First-principles data

Hf4 Ir4 Mo3 W1 Zr4 (P-43m, No. 215) (-1.5% (001) biaxial strain) was studied in DFT (PBEsol), where its density of states within about 0.4 eV of the Fermi level equals 0.732 states/eV per atom, its energy relative to the unstrained cell equals 9.077 meV/atom and its mean in-plane stress, positive in tension equals -5.846 GPa.

Within EAM (force field), Ag5 Al4 (Immm, No. 71) (+1.2% (010) biaxial strain) is found to have a volume of 17 Å³ per atom.